Simulation summary

rev-vdW-DF2 gives the reaction IrCl2* + H* → IrCl* + HCl* on Ir(111) a Ir-Cl distance in the transition state (breaking bond) of 3.15 Å, a Cl-H distance in the transition state (forming bond) of 1.32 Å, a magnitude of the transition state's imaginary frequency (rigid slab) of 39 cm-1, a net Bader charge on the adsorbate in the transition state of -0.09 e and a zero-point correction to the forward barrier of -0.02 eV.